Compound & Symmetry & Method & Result \\
\hline
L12 Cu3Au & Pm-3m & r²SCAN & width of the hyperbolic range of photon energy 0.00 eV; chroma C* 10; lightness L* 84; redness a* 0.00; yellowness b* 10; least plasma energy over polarisations 7.59 eV \\
Ta5Se2 & I4/mmm & r²SCAN & width of the hyperbolic range of photon energy 0.00 eV; chroma C* 10; lightness L* 76; redness a* -1; yellowness b* 10; least plasma energy over polarisations 2.19 eV \\
rock salt terbium antimonide & - & r2SCAN+rVV10 & width of the hyperbolic range of photon energy 0.00 eV; chroma C* 1; lightness L* 68; redness a* 0.00; yellowness b* 0.0; least plasma energy over polarisations 2.44 eV \\
tungsten dioxide (WO2) & Pbcn & r2SCAN+rVV10 & width of the hyperbolic range of photon energy 0.00 eV; chroma C* 9; lightness L* 57; redness a* 7; yellowness b* -6; share of sunlight that a flat surface absorbs 65 % \\
Rh2Ir & P63/mmc & r²SCAN & width of the hyperbolic range of photon energy 0.00 eV; chroma C* 4; lightness L* 91; redness a* -1; yellowness b* 4; least plasma energy over polarisations 7.72 eV \\
Ca4IrIn & C2/c & r²SCAN & width of the hyperbolic range of photon energy 0.00 eV; chroma C* 11; lightness L* 78; redness a* 2; yellowness b* 11; least plasma energy over polarisations 2.10 eV \\
Ba5Bi6O18 & R3 & r²SCAN & width of the hyperbolic range of photon energy 0.50 eV; chroma C* 5; lightness L* 45; redness a* -3; yellowness b* -4; least plasma energy over polarisations 0.47 eV \\
Mn2Al & I4/mmm & r²SCAN & width of the hyperbolic range of photon energy 0.00 eV; chroma C* 4; lightness L* 76; redness a* -1; yellowness b* 4; least plasma energy over polarisations 2.81 eV \\
YTa6O12 & Imm2 & r²SCAN & width of the hyperbolic range of photon energy 0.00 eV; chroma C* 8; lightness L* 48; redness a* 4; yellowness b* -7; least plasma energy over polarisations 1.52 eV \\
MgIn & Fd-3m & r²SCAN & width of the hyperbolic range of photon energy 0.00 eV; chroma C* 3; lightness L* 93; redness a* 3; yellowness b* -2; least plasma energy over polarisations 8.69 eV \\
ScZr2N3 & P63/mmc & r2SCAN+rVV10 & width of the hyperbolic range of photon energy 0.00 eV; chroma C* 45; lightness L* 79; redness a* 1; yellowness b* 45; least plasma energy over polarisations 4.39 eV \\
Ag2Al & Cmcm & r²SCAN & width of the hyperbolic range of photon energy 0.00 eV; chroma C* 9; lightness L* 79; redness a* 9; yellowness b* -2; least plasma energy over polarisations 7.02 eV \\
Cu37Ga9Si6 & P3 & r²SCAN & width of the hyperbolic range of photon energy 0.00 eV; chroma C* 5; lightness L* 83; redness a* 1; yellowness b* 5; least plasma energy over polarisations 4.49 eV \\
SnTaSe2 & P6_3/mmc & r²SCAN & width of the hyperbolic range of photon energy 0.42 eV; chroma C* 10; lightness L* 70; redness a* 7; yellowness b* 7; least plasma energy over polarisations 2.27 eV \\
La2YO4 & Fd-3m & r²SCAN & width of the hyperbolic range of photon energy 0.00 eV; chroma C* 9; lightness L* 42; redness a* 9; yellowness b* -1; least plasma energy over polarisations 1.70 eV \\
Pd3CuZn5 & P-31m & r²SCAN & width of the hyperbolic range of photon energy 0.00 eV; chroma C* 28; lightness L* 88; redness a* 6; yellowness b* 27; least plasma energy over polarisations 8.09 eV \\
Ca2LaIr & Pnma & r²SCAN & width of the hyperbolic range of photon energy 0.00 eV; chroma C* 4; lightness L* 76; redness a* 1; yellowness b* 3; least plasma energy over polarisations 1.55 eV \\
TiW3 & Fm-3m & r²SCAN & width of the hyperbolic range of photon energy 0.00 eV; chroma C* 3; lightness L* 78; redness a* -1; yellowness b* 2; least plasma energy over polarisations 7.42 eV \\
δ′-LiAl3 & Pm-3m & r²SCAN & width of the hyperbolic range of photon energy 0.00 eV; chroma C* 4; lightness L* 90; redness a* 0.00; yellowness b* -4; least plasma energy over polarisations 8.83 eV \\
FeCo2Si6 & Cmcm & r²SCAN & width of the hyperbolic range of photon energy 0.00 eV; chroma C* 3; lightness L* 65; redness a* 3; yellowness b* 0.0; least plasma energy over polarisations 2.42 eV \\
Sc4SbS2 & Cmcm & r²SCAN & width of the hyperbolic range of photon energy 0.00 eV; chroma C* 12; lightness L* 72; redness a* 0.00; yellowness b* 12; least plasma energy over polarisations 1.79 eV \\
Na4CaPd & Cmcm & r²SCAN & width of the hyperbolic range of photon energy 0.00 eV; chroma C* 11; lightness L* 90; redness a* -1; yellowness b* 11; least plasma energy over polarisations 3.88 eV \\
Ta3SiC & Cmcm & r²SCAN & width of the hyperbolic range of photon energy 0.00 eV; chroma C* 4; lightness L* 77; redness a* 4; yellowness b* 1; least plasma energy over polarisations 3.23 eV \\
ordered ZnGa0.5Al1.5 & P-3m1 & r²SCAN & width of the hyperbolic range of photon energy 0.00 eV; chroma C* 1; lightness L* 96; redness a* -1; yellowness b* 0.0; least plasma energy over polarisations 10.41 eV \\
rock salt neodymium monotelluride & - & r2SCAN+rVV10 & width of the hyperbolic range of photon energy 0.00 eV; chroma C* 27; lightness L* 50; redness a* 24; yellowness b* 12; least plasma energy over polarisations 5.82 eV \\
Ni2Ir2Cu & C2/m & r2SCAN+rVV10 & width of the hyperbolic range of photon energy 0.00 eV; chroma C* 2; lightness L* 88; redness a* -1; yellowness b* 2; least plasma energy over polarisations 3.64 eV \\
K5O & Pmmn & r²SCAN & width of the hyperbolic range of photon energy 0.00 eV; chroma C* 26; lightness L* 69; redness a* 14; yellowness b* 22; least plasma energy over polarisations 2.35 eV \\
Cu11Zn3GeS15 & P31m & r²SCAN & width of the hyperbolic range of photon energy 0.29 eV; chroma C* 8; lightness L* 55; redness a* -3; yellowness b* -7; least plasma energy over polarisations 0.26 eV \\
SrMg2Pd2 & I4/mmm & r²SCAN & width of the hyperbolic range of photon energy 0.00 eV; chroma C* 9; lightness L* 84; redness a* 2; yellowness b* 9; least plasma energy over polarisations 5.08 eV \\
Ca3YSi4 & Pmm2 & r²SCAN & width of the hyperbolic range of photon energy 0.00 eV; chroma C* 4; lightness L* 68; redness a* -3; yellowness b* -1; least plasma energy over polarisations 1.35 eV \\
Li2BaTb2Sc2Te6 & R-3m & r²SCAN & width of the hyperbolic range of photon energy 0.57 eV; chroma C* 26; lightness L* 45; redness a* 25; yellowness b* -6; least plasma energy over polarisations 0.79 eV \\
CaPd2In & Fm-3m & r²SCAN & width of the hyperbolic range of photon energy 0.00 eV; chroma C* 17; lightness L* 80; redness a* 4; yellowness b* 17; least plasma energy over polarisations 6.90 eV \\